Relaxed structures from a DFT study of an extra Ar atom in amorphous MoN

They can include metastable forms, forms that only their symmetry keeps from distorting, and reference structures, such as a clean host or a free molecule. Many lattices were held, and may come from another functional. Learned potentials proposed many of the starting structures, and made any amorphous part.

A cell of the glass after its guest was taken out (56 Mo and 56 N atoms), relaxed in r2SCAN:
112
Lattice="10.7448 -0.1602 0.0032 -0.1584 11.0033 0.1257 0.0035 0.1262 10.7966" pbc="T T T"
N 2.04 3.955 0.088
Mo 7.953 3.666 0.289
N 1.878 0.076 0.533
Mo 6.166 5.757 0.479
Mo 0.015 8.649 0.481
N 1.956 8.152 0.726
N 7.66 1.744 0.867
N 10.008 2.78 0.866
N 5.932 3.723 0.94
Mo 8.522 9.995 0.901
N 8.174 5.633 1.071
N 4.606 0.161 1.235
Mo 0.134 1.006 1.193
Mo 3.809 3.709 1.208
N 4.183 5.851 1.159
Mo 5.868 9.469 1.463
Mo 5.754 1.729 1.617
Mo 0.897 3.683 1.802
Mo 3.087 9.671 1.782
N 0.94 5.712 1.917
N 6.15 7.5 1.86
N 9.212 8.37 1.9
Mo 2.72 1.243 2.228
Mo 2.674 6.725 2.155
N 9.144 0.102 2.353
Mo 8.856 2.308 2.51
Mo 10.299 6.814 2.659
Mo 8.06 5.011 2.935
N 1 0.278 2.968
N 4.18 2.525 2.954
Mo 5.356 6.19 3.21
N 2.978 8.368 3.246
N 6.941 1.726 3.299
Mo 7.688 7.821 3.271
Mo 10.238 9.603 3.349
Mo 7.172 10.721 3.594
N 3.376 10.823 3.692
Mo 3.078 3.971 3.833
Mo 0.455 2.048 3.901
N 1.136 3.942 3.872
N 6.406 4.626 3.959
N 3.326 5.961 3.999
Mo 5.166 0.973 4.177
Mo 4.654 9.303 4.239
Mo 10.038 4.454 4.418
N 0.149 6.417 4.546
N 9.369 2.4 4.583
N 6.098 7.547 4.577
N 8.456 9.213 4.561
Mo 7.448 3.052 4.824
Mo 1.833 7.565 4.774
Mo 1.873 0.201 4.886
N 0.864 9.361 5.042
Mo 7.258 5.9 5.437
Mo 10.014 7.897 5.356
N 6.16 10.49 5.352
N 5.696 2.346 5.602
N 3.28 3.574 5.826
N 3.717 8.349 5.847
N 3.509 0.875 5.881
N 0.961 1.817 5.917
Mo 3.593 5.553 5.946
Mo 9.663 1.215 6.372
N 5.456 5.697 6.404
N 10.49 4.333 6.51
Mo 7.717 9.722 6.612
N 8.096 2.577 6.712
Mo 5.586 7.779 6.738
Mo 4.185 10.177 6.69
Mo 6.747 0.996 6.82
N 0.892 7.5 6.784
Mo 1.53 3.607 6.869
N 8.241 5.492 7.005
Mo 4.443 2.336 7.082
N 9.399 8.666 7.206
Mo 0.603 9.59 7.216
Mo 2.285 0.805 7.603
Mo 2.836 7.415 7.614
N 5.925 9.804 7.695
N 8.445 0.272 7.762
N 0.192 0.491 7.819
Mo 0.628 5.812 7.842
Mo 8.168 7.223 7.855
N 2.631 9.645 7.878
Mo 9.229 3.622 8.056
N 4.545 3.956 8.225
Mo 5.329 5.787 8.463
N 5.887 1.485 8.632
N 1.803 2.691 8.572
N 4.671 7.719 8.705
Mo 10.686 1.739 9.145
N 7.541 3.491 9.094
Mo 2.84 4.65 9.052
Mo 9.383 9.974 9.066
N 3.399 0.593 9.287
N 2.081 6.563 9.345
Mo 6.521 8.644 9.291
N 10.134 5.089 9.376
N 0.455 9.285 9.36
N 6.948 6.539 9.458
Mo 7.749 1.479 9.681
Mo 5.648 3.239 9.765
N 8.525 8.344 9.805
Mo 2.31 9.852 9.951
Mo 5.15 0.236 10.108
N 9.577 0.537 10.337
Mo 9.13 6.531 10.409
Mo 3.625 7.304 10.396
Mo 2.415 2.054 10.479
N 6.818 10.324 10.505
Mo 0.739 6.066 10.759
N 4.208 9.269 10.889

A cell of the glass with one added Ar atom (1 Ar, 56 Mo and 56 N atoms), relaxed in r2SCAN:
113
Lattice="10.7086 -0.1 0.0716 -0.1026 10.9408 0.0457 0.0728 0.0452 10.838" pbc="T T T"
N 0.3 8.349 0.038
Mo 5.529 8.124 0.121
Mo -0.024 10.494 0.112
N 1.847 2.521 0.426
Mo 10.382 4.876 0.467
Mo 2.981 4.199 0.586
N 1.972 10.645 0.705
N 6.589 1.445 0.787
Mo 8.104 2.825 0.78
Mo 1.933 6.859 0.869
Mo 8.082 -0.064 1.048
Mo 10.635 2.086 0.991
N 3.621 8.15 1.076
N 8.465 4.731 1.575
N 6.194 6.557 1.565
N 6.189 9.634 1.558
N 3.995 2.692 1.659
Mo 7.631 8.152 1.698
Mo 2.451 1.272 1.964
N 0.448 4.002 1.951
N 3.261 5.684 2.026
Mo 10.291 8.156 2.047
N 0.437 6.468 2.129
N 8.912 1.593 2.201
Mo 2.638 9.369 2.414
N 4.034 0.026 2.599
Mo 5.602 1.731 2.613
N 8.743 9.719 2.645
N 0.623 9.72 2.717
Mo 4.631 6.968 2.797
N 6.321 3.52 2.868
Mo 6.95 5.261 3.015
N 8.678 6.979 2.97
Mo 10.248 0.272 3.103
Mo 9.76 5.128 3.093
Mo 3.963 4.043 3.283
N 1.381 1.143 3.65
Mo 5.306 9.764 3.602
N 6.796 0.423 3.68
Mo 1.004 3.211 3.654
Mo 2.157 6.684 3.654
Mo 7.912 2.224 3.9
N 9.632 3.363 4.128
N 4.448 2.085 4.332
N 6.55 8.291 4.349
N 2.237 4.659 4.363
Mo 3.166 0.348 4.578
Mo 0.932 9.097 4.614
Mo 7.958 9.928 4.598
N 4.045 6.749 4.707
N 9.203 0.765 4.905
N 7.059 5.457 5.021
N 9.82 5.934 4.992
Mo 8.203 7.33 5.062
Mo 3.434 8.549 5.146
N 9.636 8.767 5.141
Mo 5.76 0.653 5.465
Mo 3.194 3.117 5.493
Mo 5.153 5.389 5.541
Mo 0.415 0.96 5.608
Mo 8.701 4.348 5.585
N 1.439 7.372 5.642
Mo 0.807 5.391 5.693
N 1.17 2.784 5.76
N 1.599 10.392 5.985
Ar 6.48 3.028 6.07
Mo 6.005 8.913 6.276
N 3.975 1.246 6.558
Mo 8.494 0.43 6.848
N 3.948 4.399 6.951
N 8.377 6.829 7.008
N 4.017 9.165 7.001
N 5.45 6.821 7.089
Mo 9.001 8.934 7.091
N 6.207 10.737 7.262
Mo 1.993 8.602 7.366
N 10.238 1.383 7.502
Mo 0.316 3.485 7.462
N 8.956 3.733 7.481
N 0.379 5.58 7.7
N -0.024 8.668 8.044
Mo 0.411 10.691 8.025
Mo 4.345 0.008 8.191
Mo 3.905 2.48 8.223
Mo 2.281 4.873 8.331
Mo 9.032 5.574 8.338
N 2.621 6.853 8.325
Mo 5.464 5.12 8.359
Mo 7.064 7.412 8.405
N 1.865 2.677 8.458
N 5.807 3.076 8.519
Mo 4.354 7.814 8.512
N 7.827 1.275 8.586
N 2.29 10.344 8.647
Mo 7.044 10.248 9.046
Mo 7.663 3.277 9.073
Mo 0.723 7.023 9.289
Mo 9.657 1.347 9.49
N 3.953 4.381 9.663
N 5.652 6.558 9.723
Mo 2.195 1.197 9.792
N 4.359 9.433 9.789
N 4.286 1.238 9.898
N 9.749 3.301 10.217
N 9.385 6.33 10.208
N 8.78 10.446 10.173
N 1.535 5.249 10.315
Mo 8.982 8.387 10.403
Mo 2.449 9.065 10.366
Mo 5.112 3.046 10.638
N 6.766 4.097 10.765
Mo 7.398 6.037 10.761
Mo 5.533 10.833 10.819

A cell of the glass with one added Ar atom (1 Ar, 56 Mo and 56 N atoms), relaxed in r2SCAN:
113
Lattice="10.7086 -0.1 0.0716 -0.1026 10.9408 0.0457 0.0728 0.0452 10.838" pbc="T T T"
Mo 4.926 2.744 0.076
N 0.203 8.377 0.13
Mo 10.275 4.621 0.228
Mo 5.427 8.075 0.168
N 1.639 2.346 0.383
Mo 2.8 3.973 0.507
N 2.031 10.629 0.571
Mo 7.769 2.729 0.902
N 3.324 8.042 0.853
Mo 1.611 6.85 0.997
N 6.302 1.277 1.147
Mo 10.457 1.905 1.066
Mo 7.843 10.86 1.192
N 6.344 6.429 1.545
N 8.523 4.65 1.556
N 6.114 9.542 1.652
N 3.811 2.598 1.795
N 0.404 3.973 1.839
N 3.023 5.483 1.843
Mo 7.589 8.094 1.77
Mo 2.342 1.135 1.985
Mo 4.508 6.71 2.087
Mo 10.169 8.085 2.112
N 8.775 1.478 2.265
Mo 2.622 9.399 2.329
N 4.022 0.025 2.726
N 6.62 3.333 2.659
N 0.659 9.636 2.715
N 8.695 9.672 2.7
N 0.6 6.706 2.767
Mo 10.288 0.205 3.036
Mo 5.311 1.746 3.015
Mo 9.862 5.126 3.044
Mo 7.079 5.172 3.031
N 8.628 6.867 2.991
Mo 3.852 4.058 3.223
N 4.005 8.149 3.331
Mo 1.001 3.112 3.626
Mo 2.328 6.749 3.735
N 1.36 1.067 3.75
Mo 5.427 9.766 3.764
N 6.722 0.498 3.935
Mo 7.883 2.254 3.967
N 9.665 3.32 4.011
N 2.186 4.699 4.315
N 6.628 8.33 4.506
Mo 3.102 0.313 4.644
Mo 0.971 9.155 4.639
N 4.961 2.988 4.699
Mo 8.013 9.975 4.665
N 9.277 0.752 4.868
N 7.167 5.375 5.045
N 9.828 5.847 5.031
Mo 8.19 7.276 5.093
N 9.665 8.708 5.126
Ar 4.525 6.253 5.193
Mo 3.463 8.756 5.175
Mo 3.105 3.247 5.589
Mo 8.752 4.159 5.574
Mo 0.332 0.987 5.704
Mo 0.859 5.523 5.66
N 1.617 7.443 5.67
Mo 5.809 0.891 5.757
N 1.186 2.709 5.758
N 7.428 2.189 5.978
Mo 6.202 3.798 6.006
N 1.464 10.44 6.075
N 3.869 1.206 6.386
Mo 6.127 9.015 6.432
Mo 8.477 0.537 6.977
Mo 9.059 8.974 7.038
N 4.084 9.178 7.02
N 3.838 4.519 7.064
N 8.408 6.932 7.054
N 5.673 7.025 7.22
Mo 0.38 3.55 7.431
Mo 2.03 8.728 7.424
N 6.431 -0.018 7.461
N 9.044 3.829 7.556
N 10.224 1.412 7.663
N 0.525 5.638 7.658
Mo 4.393 0.068 8.029
N 6.149 3.304 7.965
N -0.018 8.667 8.032
Mo 4.122 2.72 8.126
Mo 5.412 5.213 8.274
Mo 0.353 10.672 8.263
Mo 9.129 5.681 8.365
N 1.96 2.733 8.489
Mo 2.3 4.788 8.512
Mo 7.174 7.469 8.542
Mo 4.41 7.833 8.522
N 2.341 10.483 8.617
N 2.585 7.111 8.7
Mo 7.731 3.541 9.189
Mo 7.099 10.17 9.185
Mo 0.644 6.996 9.312
Mo 9.275 1.143 9.495
Mo 2.467 1.274 9.743
N 4.565 1.256 9.671
N 4.086 4.178 9.66
N 5.693 6.543 9.754
N 4.357 9.428 9.75
Mo 2.357 8.96 10.137
N 9.484 2.971 10.32
N 9.409 6.277 10.3
N 8.748 10.301 10.338
N 1.481 5.358 10.42
Mo 8.904 8.261 10.537
Mo 7.419 5.764 10.643
N 6.483 3.983 10.84
Mo 0.13 10.536 10.784
Mo 5.494 10.747 10.83

A cell of the glass after its guest was taken out (56 Mo and 56 N atoms), relaxed in r2SCAN:
112
Lattice="10.7086 -0.1 0.0716 -0.1026 10.9408 0.0457 0.0728 0.0452 10.838" pbc="T T T"
Mo 4.919 2.804 0.072
N 0.193 8.385 0.148
Mo 5.429 8.055 0.158
Mo 10.193 4.645 0.324
N 1.679 2.34 0.426
Mo 2.774 4.016 0.489
N 2.002 10.621 0.626
Mo 7.802 2.75 0.882
N 3.414 7.981 0.888
Mo 1.629 6.813 1.032
N 6.327 1.292 1.109
Mo 10.472 1.922 1.083
Mo 7.867 10.858 1.169
N 6.389 6.446 1.482
N 8.478 4.667 1.589
N 6.131 9.542 1.635
Mo 7.608 8.098 1.736
N 3.807 2.681 1.815
N 0.403 3.982 1.879
N 3.027 5.466 1.879
Mo 2.373 1.134 2.016
Mo 10.202 8.056 2.143
Mo 4.602 6.559 2.235
N 8.794 1.477 2.256
Mo 2.655 9.298 2.376
N 6.605 3.275 2.623
N 8.723 9.671 2.683
N 3.908 10.885 2.746
N 0.614 6.658 2.804
N 0.686 9.584 2.784
Mo 5.268 1.679 2.94
Mo 10.315 0.192 3.047
N 8.634 6.895 3.009
Mo 9.821 5.125 3.09
Mo 6.904 5.151 3.061
Mo 3.909 4.12 3.318
N 4.073 8.013 3.433
Mo 0.98 3.08 3.635
N 1.411 1.031 3.772
Mo 2.392 6.688 3.762
Mo 5.401 9.767 3.765
N 6.741 0.492 3.904
Mo 7.853 2.273 3.937
N 9.641 3.321 4.024
N 2.179 4.657 4.34
N 6.638 8.36 4.495
Mo 3.122 0.215 4.69
N 4.932 2.786 4.686
Mo 1.037 9.115 4.697
Mo 8.028 9.972 4.651
N 9.285 0.758 4.846
N 7.104 5.46 5.048
N 9.832 5.836 5.057
Mo 8.189 7.307 5.078
N 9.694 8.727 5.136
Mo 3.527 8.565 5.278
Mo 3.118 3.21 5.588
Mo 8.651 4.16 5.553
Mo 5.829 0.946 5.71
Mo 0.341 0.979 5.683
Mo 0.852 5.535 5.661
N 1.69 7.405 5.721
N 1.169 2.714 5.758
Mo 6.097 3.857 5.889
N 7.428 2.279 5.958
N 1.48 10.441 6.12
N 3.891 1.15 6.424
Mo 6.094 9.045 6.396
Mo 8.435 0.504 6.931
N 3.862 4.547 6.953
N 8.399 6.921 7.016
Mo 9.076 8.974 7.05
N 5.515 7.055 7.077
N 4.092 9.267 7.055
N 6.42 0.012 7.423
Mo 0.382 3.563 7.415
N 9.056 3.88 7.534
Mo 2.044 8.726 7.462
N 10.16 1.445 7.601
N 0.537 5.639 7.674
N 6.159 3.389 7.899
Mo 4.371 0.076 8.116
Mo 4.135 2.742 8.115
N 0.01 8.689 8.051
Mo 5.334 5.258 8.169
Mo 0.347 10.736 8.162
Mo 9.155 5.715 8.331
Mo 7.111 7.469 8.43
N 1.952 2.772 8.491
Mo 2.347 4.823 8.492
Mo 4.388 7.872 8.516
N 2.303 10.434 8.71
N 2.59 7.121 8.771
Mo 7.735 3.562 9.15
Mo 7.095 10.175 9.153
Mo 0.657 7.021 9.342
Mo 9.323 1.187 9.468
N 4.093 4.206 9.639
Mo 2.416 1.277 9.717
N 4.522 1.298 9.74
N 5.682 6.555 9.697
N 4.327 9.447 9.796
Mo 2.369 8.928 10.25
N 9.55 3.011 10.272
N 9.407 6.305 10.261
N 8.752 10.333 10.289
N 1.417 5.314 10.393
Mo 8.908 8.288 10.51
Mo 7.416 5.805 10.58
N 6.51 4.005 10.8
Mo 0.126 10.561 10.805
Mo 5.515 10.75 10.825

A cell of the glass after its guest was taken out (56 Mo and 56 N atoms), relaxed in r2SCAN:
112
Lattice="10.7086 -0.1 0.0716 -0.1026 10.9408 0.0457 0.0728 0.0452 10.838" pbc="T T T"
Mo 5.011 2.749 0.08
Mo 5.47 8.104 0.088
N 0.188 8.371 0.139
Mo 10.29 4.754 0.281
N 1.704 2.469 0.452
Mo 2.939 4.064 0.584
N 2.064 10.636 0.613
Mo 7.825 2.757 0.932
Mo 1.699 6.878 1.017
N 3.56 8.052 0.979
N 6.331 1.284 1.146
Mo 10.489 2 1.063
Mo 7.897 10.866 1.137
N 6.193 6.453 1.387
N 8.512 4.699 1.567
N 6.107 9.576 1.612
Mo 7.536 8.109 1.695
N 3.938 2.715 1.857
N 0.342 4.026 1.918
Mo 2.435 1.236 1.981
N 3.126 5.644 1.967
Mo 10.107 8.11 2.094
N 8.838 1.451 2.249
Mo 2.698 9.347 2.371
Mo 4.603 6.885 2.564
N 4.029 0.066 2.691
N 6.7 3.358 2.742
N 0.493 6.716 2.734
N 0.678 9.618 2.652
N 8.682 9.666 2.665
Mo 6.976 5.292 2.928
N 8.537 6.9 3.004
Mo 10.346 0.177 3.068
Mo 5.394 1.784 3.067
Mo 9.763 5.138 3.089
Mo 3.828 4.194 3.34
Mo 0.948 3.076 3.62
Mo 5.385 9.823 3.642
N 1.404 1.04 3.723
Mo 2.25 6.664 3.737
Mo 7.903 2.165 3.922
N 6.72 0.453 4.043
N 9.622 3.344 4.079
N 2.063 4.63 4.348
N 4.293 6.645 4.542
Mo 3.16 0.361 4.611
N 6.565 8.425 4.572
Mo 1.1 9 4.574
Mo 8.106 9.855 4.69
N 5.013 3.123 4.821
N 9.334 0.687 4.851
N 7.078 5.297 4.969
N 9.761 5.832 5.045
Mo 3.776 8.465 5.01
Mo 8.173 7.292 5.103
N 9.768 8.659 5.124
Mo 3.075 3.201 5.54
Mo 5.169 5.142 5.49
Mo 8.59 4.086 5.591
Mo 0.383 0.864 5.715
Mo 5.836 1.331 5.693
Mo 0.743 5.459 5.707
N 1.512 7.281 5.747
N 1.075 2.661 5.767
N 7.476 2.431 5.949
N 1.62 10.349 5.943
N 3.883 1.242 6.396
Mo 6.189 9.27 6.521
Mo 8.292 0.55 6.75
N 4.127 9.186 6.854
N 3.825 4.488 7.013
N 5.446 6.643 7.023
N 8.413 6.825 7.028
Mo 9.16 8.856 7.043
Mo 2.116 8.673 7.13
N 6.436 0.174 7.421
Mo 0.38 3.424 7.481
N 10.183 1.236 7.614
N 9.075 3.745 7.584
N 0.506 5.529 7.726
Mo 4.409 0.026 8.022
Mo 4.091 2.653 8.132
N 0.061 8.599 8.087
N 6.06 3.08 8.152
Mo 0.44 10.576 8.242
Mo 5.467 5.095 8.317
Mo 9.148 5.601 8.289
Mo 7.024 7.545 8.277
Mo 4.317 7.76 8.32
Mo 2.311 4.742 8.519
N 1.954 2.711 8.562
N 2.331 10.492 8.635
N 2.451 7.279 8.699
Mo 7.646 3.425 9.089
Mo 7.18 10.239 9.151
Mo 0.608 6.949 9.433
Mo 9.452 1.281 9.467
N 5.606 6.619 9.587
N 4.369 9.374 9.64
N 4.524 1.233 9.71
N 4.086 4.188 9.662
Mo 2.483 1.294 9.878
N 9.274 6.271 10.21
N 9.514 3.089 10.34
Mo 2.437 8.943 10.264
N 8.817 10.409 10.253
N 1.579 5.333 10.425
Mo 8.89 8.323 10.436
Mo 7.296 5.901 10.568
N 6.579 4.043 10.816
Mo 5.525 10.736 10.77
Mo 0.16 10.546 10.871

A cell of the glass after its guest was taken out (56 Mo and 56 N atoms), relaxed in r2SCAN:
112
Lattice="10.7086 -0.1 0.0716 -0.1026 10.9408 0.0457 0.0728 0.0452 10.838" pbc="T T T"
Mo 4.975 2.803 0.095
Mo 5.492 8.076 0.093
N 0.277 8.382 0.079
N 1.693 2.449 0.437
Mo 10.3 4.575 0.358
Mo 2.864 4.107 0.568
N 1.996 10.677 0.704
Mo 7.793 2.717 0.924
Mo 10.455 1.944 1.029
Mo 1.795 6.926 0.964
N 3.582 8.086 1.043
Mo 7.884 10.821 1.123
N 6.295 1.294 1.168
N 6.199 6.466 1.434
N 8.513 4.749 1.464
N 6.12 9.547 1.634
Mo 7.576 8.089 1.677
N 3.918 2.783 1.864
N 0.426 3.988 1.906
Mo 2.434 1.28 2.009
N 3.171 5.683 1.965
Mo 10.169 8.105 2.051
N 8.828 1.414 2.235
Mo 2.721 9.361 2.432
N 0.517 6.661 2.622
N 6.689 3.382 2.724
Mo 4.647 6.91 2.672
N 0.694 9.592 2.723
N 8.705 9.63 2.662
N 4.015 0.101 2.751
Mo 6.976 5.286 2.961
N 8.581 6.891 2.977
Mo 10.339 0.156 3.07
Mo 5.384 1.803 3.086
Mo 9.765 5.124 3.06
Mo 3.873 4.249 3.363
Mo 0.961 3.097 3.618
N 1.395 1.041 3.725
Mo 2.248 6.683 3.704
Mo 5.337 9.777 3.709
Mo 7.897 2.149 3.909
N 6.672 0.442 4.048
N 9.627 3.332 4.031
N 2.085 4.649 4.335
N 6.592 8.363 4.507
N 4.239 6.637 4.634
Mo 1.068 9.047 4.641
Mo 3.133 0.369 4.675
Mo 8.087 9.871 4.662
N 9.282 0.695 4.838
N 5.032 3.127 4.862
N 7.121 5.318 4.989
N 9.775 5.83 5.009
Mo 8.216 7.302 5.073
Mo 3.667 8.465 5.091
N 9.754 8.67 5.128
Mo 5.217 5.16 5.503
Mo 3.094 3.233 5.552
Mo 8.614 4.06 5.566
Mo 0.36 0.907 5.656
Mo 5.846 1.31 5.711
Mo 0.753 5.455 5.676
N 1.495 7.318 5.725
N 1.127 2.671 5.75
N 7.477 2.407 5.93
N 1.573 10.376 6.051
N 3.884 1.26 6.431
Mo 6.105 9.099 6.431
Mo 8.311 0.539 6.836
N 4.077 9.171 6.947
N 3.848 4.485 7.026
N 8.426 6.876 7.004
Mo 9.086 8.96 7.046
N 5.482 6.698 7.053
Mo 2.06 8.626 7.294
N 6.393 0.048 7.364
Mo 0.37 3.454 7.446
N 10.136 1.366 7.554
N 9.059 3.793 7.583
N 0.471 5.58 7.694
N 0.071 8.682 7.997
Mo 4.363 0.045 8.079
N 6.041 3.072 8.133
Mo 0.412 10.721 8.076
Mo 4.053 2.642 8.165
Mo 5.473 5.081 8.319
Mo 9.138 5.637 8.29
Mo 7.067 7.488 8.321
N 2.655 6.833 8.409
N 1.918 2.625 8.488
Mo 2.29 4.787 8.461
Mo 4.359 7.771 8.452
N 2.289 10.438 8.686
Mo 7.623 3.451 9.071
Mo 7.118 10.174 9.129
Mo 0.816 7.131 9.241
Mo 9.364 1.206 9.422
N 5.671 6.569 9.635
N 4.034 4.206 9.668
N 4.389 9.412 9.688
Mo 2.442 1.259 9.842
N 4.5 1.253 9.761
N 9.448 6.249 10.165
N 8.777 10.343 10.219
N 9.442 3.029 10.321
N 1.435 5.417 10.413
Mo 8.971 8.291 10.437
Mo 2.479 9.1 10.38
Mo 7.401 5.905 10.631
N 6.586 4.046 10.807
Mo 5.525 10.744 10.808
Mo 0.087 10.551 10.87

A cell of the glass after its guest was taken out (56 Mo and 56 N atoms), relaxed in r2SCAN:
112
Lattice="10.7086 -0.1 0.0716 -0.1026 10.9408 0.0457 0.0728 0.0452 10.838" pbc="T T T"
Mo 5.029 2.827 0.057
Mo 5.45 8.043 0.121
N 0.25 8.342 0.088
Mo -0.032 10.472 0.065
N 1.714 2.455 0.445
Mo 10.283 4.566 0.378
Mo 2.902 4.106 0.534
N 1.959 10.692 0.681
Mo 7.793 2.679 0.927
N 3.45 8.087 0.908
Mo 1.786 6.877 0.974
Mo 10.484 1.929 1.051
N 6.284 1.281 1.191
Mo 7.876 10.803 1.165
N 6.203 6.423 1.43
N 8.52 4.717 1.473
Mo 7.536 8.066 1.71
N 6.084 9.525 1.684
N 3.943 2.717 1.789
N 0.42 3.972 1.923
N 3.232 5.602 1.92
Mo 2.438 1.252 1.994
Mo 10.162 8.062 2.065
N 8.857 1.401 2.261
Mo 2.653 9.374 2.37
N 6.665 3.299 2.704
N 0.611 6.66 2.668
N 0.662 9.554 2.748
N 8.73 9.608 2.675
N 3.997 0.018 2.802
Mo 4.815 6.533 2.817
Mo 7.044 5.19 2.99
N 8.612 6.882 2.983
Mo 10.379 0.169 3.112
Mo 5.318 1.759 3.092
Mo 9.82 5.13 3.053
Mo 3.757 4.105 3.366
N 3.928 8.16 3.507
Mo 0.955 2.981 3.601
Mo 2.377 6.648 3.72
N 1.509 0.976 3.772
Mo 5.326 9.824 3.849
Mo 7.898 2.168 3.902
N 6.716 0.452 4.035
N 9.625 3.344 4.026
N 2.014 4.634 4.325
N 6.597 8.379 4.571
Mo 1.126 8.973 4.644
Mo 8.11 9.868 4.662
Mo 3.166 0.182 4.786
N 4.994 3.127 4.849
N 9.271 0.679 4.873
N 7.098 5.34 5.011
N 9.798 5.811 5.026
Mo 8.211 7.293 5.071
N 9.782 8.674 5.126
Mo 5.141 5.249 5.372
Mo 3.928 8.01 5.502
Mo 3.039 3.199 5.585
Mo 8.571 4.048 5.558
Mo 0.346 0.844 5.656
Mo 5.812 1.289 5.728
N 1.115 2.592 5.743
Mo 0.778 5.523 5.653
N 1.727 7.307 5.755
N 7.511 2.345 5.933
N 1.544 10.296 6.071
N 3.867 1.268 6.461
Mo 6.128 9.112 6.5
N 5.287 6.837 6.832
Mo 8.334 0.561 6.914
N 3.822 4.503 6.976
N 8.445 6.895 7.004
Mo 9.099 8.987 7.024
N 4.11 9.288 7.059
N 6.397 0.076 7.42
Mo 0.382 3.477 7.404
Mo 2.103 8.641 7.359
N 10.146 1.384 7.566
N 9.073 3.817 7.569
N 0.49 5.593 7.676
N 0.066 8.665 7.995
Mo 4.35 0.099 8.14
N 6.025 3.113 8.136
Mo 0.387 10.704 8.103
Mo 4.052 2.665 8.169
Mo 5.443 5.143 8.182
Mo 9.15 5.648 8.29
Mo 7.068 7.506 8.299
Mo 2.309 4.813 8.448
N 1.896 2.662 8.478
N 2.668 6.851 8.477
Mo 4.348 7.866 8.514
N 2.288 10.479 8.652
Mo 7.629 3.42 9.035
Mo 0.808 7.126 9.244
Mo 7.09 10.191 9.176
Mo 9.366 1.199 9.448
N 4.076 4.24 9.646
N 5.685 6.576 9.569
Mo 2.387 1.278 9.8
N 4.472 1.29 9.806
N 4.351 9.467 9.765
N 9.427 6.249 10.164
N 9.44 3.01 10.345
Mo 2.407 9.094 10.333
N 8.746 10.34 10.252
N 1.425 5.391 10.416
Mo 8.955 8.287 10.457
Mo 7.395 5.941 10.63
N 6.669 4.051 10.765
Mo 5.516 10.749 10.862

A cell of the glass after its guest was taken out (56 Mo and 56 N atoms), relaxed in r2SCAN:
112
Lattice="10.7086 -0.1 0.0716 -0.1026 10.9408 0.0457 0.0728 0.0452 10.838" pbc="T T T"
Mo 5.008 2.765 0.079
N 0.288 8.43 0.064
Mo 0.041 10.577 0.059
Mo 5.5 8.084 0.156
N 1.708 2.469 0.425
Mo 2.883 4.139 0.47
Mo 10.371 4.816 0.583
N 2.006 10.725 0.712
Mo 1.875 6.847 0.8
Mo 7.76 2.806 0.867
Mo 10.468 2.079 1.004
N 3.593 8.128 1.037
Mo 8.003 -0.057 1.095
N 6.313 1.3 1.101
N 8.434 4.73 1.591
N 6.274 6.498 1.596
Mo 7.641 8.113 1.738
N 6.149 9.574 1.67
N 3.808 2.954 1.878
N 3.19 5.652 1.889
Mo 2.506 1.298 2.029
N 0.441 3.919 2.001
N 0.372 6.405 2.025
Mo 10.31 8.146 2.091
N 8.828 1.56 2.221
Mo 2.596 9.254 2.499
N 6.577 3.261 2.607
Mo 4.586 6.947 2.597
N 8.718 9.712 2.668
Mo 5.161 1.69 2.835
N 0.622 9.699 2.783
N 3.818 10.846 2.785
N 8.706 6.979 3.039
Mo 10.229 0.261 3.12
Mo 6.857 5.155 3.128
Mo 9.721 5.118 3.167
Mo 4.098 4.393 3.415
Mo 2.07 6.603 3.568
N 1.375 1.045 3.709
Mo 0.92 3.079 3.692
Mo 5.32 9.77 3.743
N 6.654 0.552 3.848
Mo 7.849 2.371 3.945
N 9.621 3.328 4.102
N 2.133 4.577 4.347
N 3.979 6.415 4.431
N 6.588 8.311 4.429
N 4.865 2.761 4.604
Mo 7.918 10.031 4.579
Mo 3.067 0.247 4.676
Mo 1.032 9.071 4.65
N 9.204 0.774 4.883
N 7.098 5.471 5.124
N 9.78 5.87 5.076
Mo 8.16 7.318 5.112
Mo 3.644 8.23 5.132
N 9.61 8.802 5.097
Mo 3.117 3.184 5.566
Mo 8.626 4.16 5.633
Mo 0.338 0.902 5.654
Mo 5.799 0.931 5.696
Mo 0.796 5.446 5.666
N 1.5 7.345 5.691
N 1.173 2.642 5.802
Mo 5.994 3.885 5.818
N 7.333 2.317 5.919
N 1.535 10.391 6.116
N 3.852 1.163 6.403
Mo 6.098 9.02 6.366
Mo 8.378 0.459 6.878
N 3.945 4.479 6.876
N 4.043 9.157 6.939
Mo 9.117 8.994 7.014
N 8.465 6.94 7.086
N 5.573 7.037 7.119
Mo 2.029 8.66 7.309
N 6.416 -0.026 7.42
Mo 0.375 3.472 7.462
N 10.122 1.387 7.565
N 9.053 3.847 7.607
N 0.507 5.577 7.688
N 6.134 3.372 7.866
Mo 4.372 0.03 8.018
Mo 4.118 2.684 8.083
N 0.017 8.727 8.081
Mo 0.414 10.753 8.132
Mo 5.316 5.239 8.17
Mo 2.354 4.813 8.424
Mo 9.169 5.688 8.396
N 2.646 6.882 8.412
N 1.99 2.662 8.458
Mo 7.126 7.439 8.472
Mo 4.328 7.827 8.499
N 2.315 10.48 8.715
Mo 7.663 3.515 9.119
Mo 0.777 7.107 9.225
Mo 7.152 10.143 9.177
Mo 9.376 1.29 9.457
N 4.1 4.185 9.595
N 4.618 1.265 9.652
N 5.676 6.561 9.708
N 4.391 9.419 9.737
Mo 2.539 1.316 9.838
N 8.808 10.391 10.248
N 9.523 3.16 10.329
N 1.447 5.235 10.261
N 9.465 6.31 10.277
Mo 2.458 9.144 10.396
Mo 8.993 8.314 10.501
N 6.484 4.113 10.762
Mo 7.447 5.886 10.811
Mo 5.535 10.724 10.808
